We ran PBEsol on intermetallic MnCoNi4 (space group No. 25) (at p = 5 GPa) and found that its atomic volume is 10 Å3/atom. We ran r²SCAN on intermetallic Ca2Mg3Cu (space group No. 166) and found that its formation energy per atom is -0.1 eV/atom. When intermetallic SrAgZnGa (space group No. 160) is calculated with PBEsol, the Debye temperature from elastic constants is 224.8 K. We ran r²SCAN on Y5SbBi4 (space group No. 71) and found that its lowest zone-center optical phonon frequency (negative if imaginary) is 45.13 1/cm. When RuIr3 (space group Pmmm) is calculated with PBEsol, the λ is 0.441 and the 300 K electron mean free path is 7.697 nm. When ordered ScP0.25As0.75 (space group No. 65) (under uniaxial strain of +1.5% in the [010] direction) is calculated with r2SCAN+SOC, the atomic volume is 20 Å3/atom. We ran mBEEF on the magnesium titanium tin carbide MgTi4SnC2 (space group No. 187) and found that its near-Fermi-level density of states (DOS, window half-width ≈ 0.2 eV) is 0.419 states/eV per atom. When ordered Cs0.5RbNa1.5Sb (space group No. 166) is calculated with PBEsol, the atomic volume is 42 Å3/atom. We ran HSEsol on intermetallic RhCu2Al (space group No. 123) and found that its calculated Eg is 0.0 eV. When TaWSSe3 (space group No. 156) is calculated with HSE06+D3(BJ), the calculated Eg is 0.0 eV. We ran mBJ on anatase (titanium dioxide) and found that its calculated Eg is 3.2 eV. Experiment gives TiO2 (I41/amd) a band gap of 3.2 eV (anatase). When intermetallic CaLaPdAu (space group No. 38) (lattice fixed to that of CaLaPdCu) is calculated with WC, the near-Fermi-level density of states (DOS, window half-width ≈ 0.2 eV) is 0.639 states/eV per atom and the average electron speed at the Fermi level is 4.377 10⁵ m/s.